Simulation summary

| compound | space group | case | experiment | method | remark | result |
|---|---|---|---|---|---|---|
| Nb10Mo2C11 | Cm | - | - | r2SCAN | - | density 7.86 g/cm³; cohesive energy 7.45 eV/atom; states at Fermi level 0.408 per eV per atom |
| Cu6GaGe | P4/mmm | - | - | r2SCAN | - | formation energy -0.03 eV per atom |
| Cu2Sc2O5 | Pna21 | (0 0 1) surface plane | - | r2SCAN | - | surface energy 1.27 J/m² |
| MgGa3Ru4(BO3)8 | R-3 | - | - | r2SCAN | - | formation energy -2.09 eV per atom |
| Hf8Cu5Pb2 | P42/mnm | - | - | r2SCAN | the magnetic order is undecided | largest atomic moment 0.07 μB; magnetisation 0.04 T; size of the spin polarisation at Fermi level 4 %; lead of parallel spins over the best other order 0.0 meV per magnetic atom |
| Ni(BF4)F | P-1 | - | - | r2SCAN+U+rVV10 | - | formation energy -2.70 eV per atom |
| Ba5Hf2S11 | P-1 | - | - | r2SCAN | - | formation energy -1.99 eV per atom |
| gallium(III) telluride | P61 | - | Ga2Te3 (sphalerite type, F-43m): band gap 1.1 eV | HSE06 | - | calculated band gap 1.43 eV |
| Ti2BO | Cmcm | (0 1 0) surface plane | - | r2SCAN | - | work function 2.09 eV |
| Ag7AuP8N16 | P-4 | - | - | r2SCANh | - | net magnetic moment 0.00 μB per atom |
| tetragonal Ni12P5 | - | (1 1 2) surface plane, ISPIN = 1 | - | r2SCAN | - | surface energy 1.51 J/m² |
| Ni6IrZn3Ga2 | Pmmm | (3 1 1) surface plane | - | r2SCAN | - | adsorption energy of whole CH4 in r2SCAN -0.07 eV |